Q: What does r²SCAN on r²SCAN+rVV10 geometries give for the reaction Ti-O + H2 → Ti-H + H-O of one molecule with one Ti-O bond in TiO2 in non-crystalline form (reaction at the bond whose TS lies lowest of those examined) (remark: barely checked against measurements; a learned potential made the glass; probably about 0.2 eV too low, to judge by coupled cluster on molecules; the search is unsure in glasses with a metal; reducing the cations instead may be far more favourable; the attacked bond doesn't fully break; includes the molecule's move from another atom, where it may react more easily)?
A: The activation barrier (from the molecule's lowest state beside the bond) is 0.45 eV.

Q: What does RPBE//rev-vdW-DF2 give for decomposition of adsorbed Al(CH3)3F to adsorbed Al(CH3)2F and adsorbed CH3 on the Rh(111) surface (remark: a bond is so stretched that an adsorbate may be little more than its pieces; a pose with a barely broken bond is lower; the path may not begin at the reactant's pose; DFT didn't follow the whole path)?
A: The activation barrier from the adsorbed reactant is 0.41 eV.

Q: What does r²SCAN+rVV10 give for the band of the O-H stretch of OH bonded to two Hf (the 3rd highest in wavenumber of 3 such; one mode per cell) on amorphous HfO2 with 6.7 OH per nm² (1.2 nm² cell) (remark: not checked against measurements; one small patch, and a learned potential made the glass)?
A: The infrared intensity (per cell, field normal to the surface) is 5.3 km/mol.

Task: estimate the HSE06 result for an Os interstitial (Os_i) in Si-I (charge +1, spin 1/2, about D2d symmetry, nucleus: Si with 4 Si at 2.35 to 2.36 Å, 4.5 Å from the atom with the most spin, mean of 8 alike) (remark: sensitive to the k-mesh; the isotropic part lacks core polarization).
Answer: isotropic ²⁹Si hyperfine coupling a -4.73 MHz and axial ²⁹Si hyperfine coupling b (A∥ = a + 2b) -0.36 MHz

Task: estimate the RPBE//r²SCAN+rVV10 result for the reaction H(g) → H(surface) on otherwise bare NiSi(010) slab (Pnma, with b the smallest lattice parameter) carrying 14.2 H adatoms per nm² (surface unit cell of 1.13 nm²) (remark: not checked against measurements; a rebuilt layer, which a real surface needn't reach; the starting surface has a lower form).
Answer: mean reaction energy (from zero up to this coverage) -2.41 eV

Task: estimate the r²SCAN+rVV10//rev-vdW-DF2 result for decomposition of adsorbed Ir(CH2CHCH)(CO)3 to adsorbed Ir(CO)3 and adsorbed CH2CHCH on the Ir(111) surface (remark: the same calculation in rev-vdW-DF2 missed its lab check).
Answer: activation barrier from the adsorbed reactant 0.00 eV

Task: estimate the HISS result for O interstitial in 1:3:6 (In:Ga:Zn) amorphous In-Ga-Zn oxide (at a site where it rests at charge 0 as a peroxide ion, with O bonded to Zn at 1.92 Å, Zn at 1.95 Å, Zn at 2.24 Å, and O bonded to Zn at 1.98 Å, Zn at 2.10 Å, Fermi level at the conduction band minimum, against ½O2) (remark: a learned potential made the glass; not checked against measurements, and a related check on crystals missed; one site in one model; includes a lasting rearrangement of the glass).
Answer: formation energy (charge -2) -1.71 eV

Q: What does PBEsol give for charge-compensated Zn-doped tetragonal ZrO2 (P42/nmc) with Zn on 3.12% of cation sites and vacancies on 1.56% of O sites (zero stress, one Zr31ZnO63 special quasirandom structure (SQS)) (remark: the same calculation in r2SCAN+rVV10 missed its lab check)?
A: The mean static permittivity (at fixed strain) is 49.5, the lowest principal static permittivity (at fixed strain) is 20.5, the middle principal static permittivity (at fixed strain) is 62.7 and the highest principal static permittivity (at fixed strain) is 65.2.